{"formula": "Nb5CN4", "sg": "I4/m", "xc": "r²SCAN", "remark": "doubtful: it includes the strain energy of another functional's geometry", "formation energy [eV/atom]": -1.06}
{"formula": "KICl2", "sg": "P21/c", "xc": "B3LYP", "computed widest gap near the Fermi level [eV]": 3.892, "computed gap between filled and empty levels [eV]": 3.892}
{"formula": "ordered Al1.5Ga0.5O3", "sg": "R3", "case": "Zn at the Al position (ZnAl) (site 2 of 3), 1 of 12 replaced", "xc": "RPBE+D3", "remark": "doubtful: it includes the strain energy of another functional's geometry", "substitution energy [eV]": 5.62}
{"formula": "α-quartz GeO2", "case": "N at the O position (NO), with 5.56% nitrogen", "xc": "optB88-vdW", "net spin moment of the cell [μB]": 1, "largest spin moment on one atom [μB]": 0.776}